{"formula": "amorphous GaZnO_x (Ga/Zn = 1/2)", "case": "O atom (bonded to 1 Ga and 2 Zn; 3.51 Å from the defect) at an O vacancy with one H 4.0 Å away (charge -1; as H on metal; the missing O was bonded to 1 Ga and 2 Zn; the metals nearest to the vacant site are Zn at 1.4 Å, Zn at 1.7 Å, Ga at 2.1 Å, Ga at 3.1 Å and Zn at 3.2 Å)", "xc": "r2SCAN", "remark": "not checked against measurements; a learned potential made the glass; metals trap two of the electrons, and in HSE06 such forms are almost never as stable as charge +1; without the cell's charged background, about 0.2 eV higher per unit of positive charge; with the core hole its sign may differ", "ΔE_B(O 1s, initial state) with respect to the pristine-film O average [eV]": -0.42, "initial-state chemical shift of the O 1s XPS binding energy from the same atom's defect-free value [eV]": 0.02}